Computed values

LuCoAl (Amm2, #38)
functional: DFT-r2SCAN
B_0: 99 GPa

antiperovskite Mg₃PN
functional: diffusion Monte Carlo on cohesion (with LDA's fixed nodes, against r2SCAN+rVV10)
diffusion Monte Carlo correction to the cohesive energy: -0.23 eV per atom

CoGeAs (P21/c)
functional: DFT-r2SCAN
remark: the magnetic order is undecided
magnetic moment per atom: 0.00 μ_B/atom

Ti3Fe (Fm-3m)
functional: DFT-r2SCAN
crystal density: 5.34 g/cm^3
signed distance to the hull of all other phases (positive above): 106 meV per atom
energy of cohesion: 4.69 eV per atom
DOS at the Fermi level: 0.74 per eV per atom

Re2Be (I4/mcm), (211) surface
functional: DFT-r2SCAN
surface energy σ: 3.60 J m-2

MnCo₃Ge₂ (P3̄m1, #164), (101̄4)-oriented surface
functional: DFT-r2SCAN
surface energy σ: 1.56 J m-2

ordered Hf₀.₅Zr₀.₅O₂ (P2₁, #4)
functional: DFT-HSE06
calculated minimum direct energy gap: 5.91 eV
crystal density: 8.24 g/cm^3
signed distance to the hull of all other phases (positive above): 23 meV per atom

Li₂Cu₅Si₄O₁₄ (P1̄, #2)
functional: r2SCAN+U
largest atom-resolved magnetic moment: 0.73 μ_B
spontaneous magnetization: 0.00 T
energy of the lowest non-ferromagnetic order relative to the ferromagnetic state: -6 meV per magnetic atom

CoV₃O₈ (Iba2, #45)
functional: PBEsol+DMFT at 600 K
spectral weight on magnetic ions normalised to the total at the poorer edge of the DMFT energy gap, assigned 0 if there is no gap or a broad band sets it: 27 %

Li₅Ni₃Mn₂O₁₀ (P1̄, #2)
functional: r2SCAN+U
crystal density: 4.70 g/cm^3
signed distance to the hull of all other phases (positive above): 20 meV per atom

Co₂Ge (Pnma, #62), (001)-oriented surface
functional: DFT-r2SCAN
WF: 4.64 eV

Cu₂SnSe₂S (Cmc2₁, #36)
functional: HISS
calculated E_g (HISS): 0.80 eV
calculated E_g^dir − E_g (HISS): 0.00 eV

ThCN (C2/m, #12)
functional: DFT-r2SCAN
G-modulus: 37 GPa
Young's modulus: 99 GPa

Cs₂PaF₇ (C2/c, #15)
functional: DFT-r2SCAN
B_0: 35 GPa

MgPtO₃ (R3c, #161)
functional: DFT-HSE06
calculated minimum direct energy gap: 2.82 eV
calculated E_g^SOC: 2.73 eV

CaTi2SnO6 (Amm2)
functional: DFT-r2SCAN
B_0: 95 GPa